The complex formed by N substituting for O and N substituting for O (N_O–N_O) in hexagonal La2O3 (charge +2, spin 1, on the O site with 6 La at a mean 2.73 Å and the O site with 4 La at a mean 2.39 Å, about Cs symmetry, nucleus: La with 6 O at 2.31 to 2.75 Å and 1 N at 2.70 Å, 2.7 Å from the atom with the most spin) was studied in PBEsol on HSE06 geometries (remark: the isotropic part lacks core polarization), where its isotropic ¹³⁹La hyperfine coupling a equals 30.5 MHz and its axial ¹³⁹La hyperfine coupling b (A∥ = a + 2b) equals 7.52 MHz.